First-principles data

formula & space group & system & method & 50% thermal conductivity accumulation frequency [1/cm] & 90% thermal conductivity accumulation frequency [1/cm] \\
\hline
ordered SnSe0.5S0.5 & No. 31 & 300 K & r2SCAN+rVV10 & 40 & 142 \\